Calculated properties

Q: What does r²SCAN+rVV10 give for the reaction MoO2Br2 → MoOBr2(H)* + O* (in which its Mo-O bond parts, with what it took from the surface in brackets) on H-passivated Si(100)-2×1 with each dimer atom bonded to one H (1.18 nm² supercell) (remark: this method missed its lab check on barriers)?
A: The Ea from the adsorbed state is 0.88 eV, the saddle-point energy relative to the isolated reactants is 0.41 eV and the largest Ea from a path minimum is 0.96 eV.

Q: What does RPBE//r²SCAN+rVV10 give for the etch step (*O)3SiF + HCl(g) → (*O)2SiClF + *OH (HCl breaking the Si-O back bond) on non-crystalline SiO2 with free OH at an areal density of 1.4 nm⁻² (Si site with initial bond lengths Si-F 1.58 Å and Si-O 1.62, 1.64, 1.66 Å, breaking the 1.66 Å bond, 1.45 nm² cell) (remark: r2SCAN+rVV10 missed its lab check on barriers; one patch of a glass that a learned potential made; one site of one small amorphous model; the surface is metastable, as it has a lower form)?
A: The energy barrier from the adsorbed reactants to the transition state is 1.29 eV, the ΔETS vs. isolated reactants is 1.30 eV and the backward activation energy Ea,b is 1.68 eV.

Q: What does HSE06-D3(BJ)//r²SCAN+rVV10 with a ωB97M-V cluster correction give for the reaction SiCl3* + H* → SiCl2* + HCl(g) (elimination from an adsorbed fragment; the group's Cl leaves with the other site's H, and its Si atom bonds to that site) at two bonded surface atoms (Ge-SiCl3 and Ge-H) on otherwise H-passivated Si(110) surface (1.25 nm² supercell) (remark: not checked against measurements; the saddle may be that of another motion)?
A: The barrier height ΔE‡ is 2.83 eV and the ΔE‡_rev (adsorbed products → TS) is 0.47 eV.

Q: What does rev-vdW-DF2//r²SCAN+rVV10 give for the reaction O-H* + HfCp2Me2 → O-Hf(C5H5)2Me* + CH4 (HfCp2Me2 = bis(cyclopentadienyl)dimethylhafnium) on a-TiO2 with an OH site density of 4.1 sites/nm² (1.46 nm² supercell) (remark: r2SCAN+rVV10 missed its lab check on barriers; one patch of a glass that a learned potential made)?
A: The Ea from the adsorbed state is 0.26 eV and the saddle-point energy relative to the isolated reactants is -0.65 eV.

Task: estimate the HSE06-D3(BJ)//r²SCAN+rVV10 result for the reaction NH2* + Hacac → acac* + NH3 (Hacac = acetylacetone (enol)) on a-Si3N4 with 4.3 NH2/nm² and 4.3 NH/nm² (1.16 nm² supercell) (remark: r2SCAN+rVV10 missed its lab check on barriers; a higher saddle may lie on the way; its edge-sharing tetrahedra may be unusually reactive; one patch of a glass that a learned potential made; the slab has a lower form).
Answer: Ea from the adsorbed state 0.87 eV and saddle-point energy relative to the isolated reactants 0.12 eV

Q: What does ωB97M-V//r²SCAN+rVV10 give for the reaction O-H* + Hf(NEtMe)4 → O-Hf(NEtMe)3* + HNEtMe (Hf(NEtMe)4 = tetrakis(ethylmethylamido)hafnium) at a full inhibitor layer of bis(dimethylamino)dimethylsilane (bound by SiMe2(NMe2)2 + H* → SiC4H12N* + C2H7N; 1.7 per nm²), less one molecule per cell, on a-HfO2 with an OH site density of 6.7 sites/nm² (1.19 nm² supercell) (remark: not checked against measurements; crowded by its periodic images; one patch of a glass that a learned potential made; other bonds change too)?
A: The Ea from the adsorbed state is 0.08 eV.